First-principles data

[a calculation of effective masses (r2SCAN on HSE06's structure, without spin-orbit coupling)] CuCdAlTe3 (No. 20): magnitude of the exchange splitting of the valence band edge = 0.00 eV
[a calculation of effective masses (r2SCAN on HSE06's structure, without spin-orbit coupling)] chalcopyrite BeGeP2: magnitude of the exchange splitting of the valence band edge = 0.00 eV
[r2SCAN+rVV10] HoVO3 (No. 62) (remark: or more): magnitude of the exchange splitting of the valence band edge = 3 eV